Compound; Symmetry; Functional; Unscreened plasma energy of free electrons [eV]; Least unscreened plasma energy over polarisations [eV]; Lowest plasmon [eV]; Sunlight absorbed by an opaque piece [%]; Daylight through a 10 nm film [%]; Width of hyperbolic range [eV]
Ca3Pd2Sn4; No. 12; r²SCAN; 3.22; 2.26; 12.25; 46; 30; 0.00